DFT results

transition-state theory on optB88-vdW//r2SCAN+rVV10 (no better than guessing on published processes) run on pair of bare Pt(111) and, as its reference, amorphous SiO2 with 4.1 OH/nm², initial uptake of tetraisopropoxohafnium with no inhibitor, gas-phase precursor at a pressure of 10 Pa (remark: r2SCAN+rVV10 missed its lab check on sticking probabilities; first steps on ideal surfaces, not a film's selectivity; one patch of a glass that a learned potential made; the slab has a lower form; this approach missed its lab check on selectivity; uptake on Pt(111) may be too high) finished: log10 of the relative uptake rate on Pt(111) versus SiO2 at 150 °C = 0.0, log10 of the relative uptake rate on Pt(111) versus SiO2 at 250 °C = 0.0, log10 of the relative uptake rate on Pt(111) versus SiO2 at 350 °C = 0.0